Simulation summary

Compound, Space group, Case, Functional, Volume [Å³/atom]
tetragonal Sc2S, P4/nmm, +1.5% (100) biaxial strain, vdW-DF2, 21.9
monoclinic La2YF3Br6, C2/m, -, r2SCAN+D3(BJ), 30.5